First-principles data

rev-vdW-DF2 gives MoI2 (Cmce) (remark: not checked against measurements) a formation energy per atom (from solid Mo and I₂ gas) of -0.62 eV per atom.